a single Pd adatom on bare TaC(100) / r2SCAN+rVV10 / adatom–C bond length (shortest) at the lowest-barrier diffusion transition state 2.45 Å / height above the topmost atom of the clean surface at the saddle point of the lowest-barrier hop 1.86 Å / Bader charge at the saddle point of the lowest-barrier hop -0.27 e / abs(μ_spin) on the adatom (Hirshfeld, easiest-hop saddle) 0.00 μB